Simulation summary

crystal & system & functional & remark & result \\
\hline
SiH4* → SiH3* + H* on O-precovered, Si-terminated tetragonal WSi2(112) (14.5 O/nm²) & supercell area of 1.24 nm² & r²SCAN+rVV10//rev-vdW-DF2 & the same calculation in rev-vdW-DF2 missed its lab check on clean surfaces' barriers; the surface itself rearranges; the layer has a lower arrangement that the search missed; the barrier may be too high, as the path starts above the reactants' lowest state; the layer rearranges into a higher form than its reference, and a lower one may exist; may include a further rebuilding of the surface & forward activation barrier from the adsorbed reactant 2.26 eV \\
reaction AlH3(N(CH3)3)* → AlH3* + N(CH3)3* on Mo(110) precovered with 2.3 (Cp) per nm² & supercell area of 1.75 nm² & RPBE//rev-vdW-DF2 & it may split as it lands & forward activation barrier from the adsorbed reactant 0.70 eV \\
reaction Si3H8* → SiH3SiH2SiH2* + H* on Ni-terminated δ-Ni2Si(100) (axes b < a < c) precovered with 2.9 PF3 per nm² & supercell area of 1.05 nm² & RPBE//rev-vdW-DF2 & the layer rearranges into a higher form than its reference, and a lower one may exist; an adsorbate has partly split; it may split as it lands & forward activation barrier from the adsorbed reactant 0.05 eV \\
reaction Ru(Me-amd)2(CO)2* → Ru(Me-amd)(CO)2* + Me-amd* on Al-terminated RuAl(100) precovered with 2.5 CH3 per nm² & 1.61 nm² cell, Me-amd: N,N'-dimethylacetamidinate & RPBE//rev-vdW-DF2 & the barrier may be far too high, as the path may not begin at the reactant's lowest pose; DFT didn't follow the whole path & forward activation barrier from the adsorbed reactant 0.62 eV \\
reaction AlH(acac)* → Al(acac)* + H* on Al/Cu-terminated θ-CuAl2(101) & acac: acetylacetonate & rev-vdW-DF2 & this method missed its lab check & forward activation barrier from the adsorbed reactant 0.75 eV \\
the reaction NiI2* → NiI* + I* on Al-terminated Ni2Al3(10-11) & - & optB88-vdW//rev-vdW-DF2 & the same calculation in rev-vdW-DF2 missed its lab check & forward activation barrier from the adsorbed reactant 0.06 eV \\
reaction CpH* → (Cp)* + H* on Si-terminated HfSi(210) (axes b < c < a) & - & RPBE//rev-vdW-DF2 & the saddle is mainly another motion than the bond's breaking & forward activation barrier from the adsorbed reactant 0.22 eV; transition-state energy relative to the gas-phase reactant 0.31 eV \\
Si3H8(ad) → SiH3SiHSiH3(ad) + H(ad) on Co/Si-terminated CoSi(100) precovered with PF3 at 4.3 × 10¹⁴ cm⁻² & supercell area of 1.17 nm² & rev-vdW-DF2 & this method missed its lab check on clean surfaces' barriers; further bonds break past the saddle & forward activation barrier from the adsorbed reactant 1.28 eV; transition-state energy relative to the gas-phase reactant 0.10 eV \\
Ir(CH2CHCH)(CO)3* fragmentation step giving Ir(CO)3* + CH2CHCH* on an Ir(100) slab & - & RPBE//rev-vdW-DF2 & - & forward activation barrier from the adsorbed reactant 0.12 eV \\
splitting of adsorbed Ta(CH3)(NH3)Cl2 into adsorbed Ta(CH3)(NH2)Cl2 and one hydrogen adatom on the nitrogen-terminated (10-11) plane of epsilon-phase TaN & - & optB88-vdW//rev-vdW-DF2 & the same calculation in rev-vdW-DF2 missed its lab check & forward activation barrier from the adsorbed reactant 0.94 eV \\
cleavage of adsorbed RuCl4 to adsorbed RuCl3 plus adsorbed Cl on Ru/Si-terminated CsCl-type RuSi(110) precovered to 16.5 Ru per nm² & supercell area of 0.97 nm² & rev-vdW-DF2 & this method missed its lab check on clean surfaces' barriers; the program warned about an electronic state; an adsorbed state may be short-lived; it may split as it lands & forward activation barrier from the adsorbed reactant 0.08 eV \\
PCH3* → CH3* + P* step on the (001) face of Al/Cu-terminated η2-CuAl, indexed with b < c < a & - & r²SCAN+rVV10//rev-vdW-DF2 & the same calculation in rev-vdW-DF2 missed its lab check & forward activation barrier from the adsorbed reactant 1.14 eV \\